According to DFT (PBE), Au substituting for Ru in ZrRuP (P31m) (1 in 9) has a density of states within about 0.4 eV of the Fermi energy of 0.529 states/eV per atom.
At the PET-OMAD-S (machine-learned potential) level, orthorhombic Ge1 Pd2 Si1 (Pmc2_1) (remark: without LO-TO splitting) shows a top zone-centre optical mode of 344 cm^-1.